{"formula": "regular Si-Si bond with added 2 H near the interface of Si4O5N2 on Si(001)", "case": "1.0 Å into the Si from interface 1", "xc": "HSE06", "remark": "one site in one model; not checked against measurements", "binding energy (positive if bound) relative to 2 separate atoms of interstitial H 5.5 Å into the Si (Fermi level at the VBM of Si) [eV]": 1.46, "binding energy (positive if bound) relative to 2 separate atoms of interstitial H 5.5 Å into the Si (Fermi level at mid-gap of Si) [eV]": 2.57, "binding energy (positive if bound) relative to 2 separate atoms of interstitial H 5.5 Å into the Si (Fermi level at the CBM of Si) [eV]": 2.52}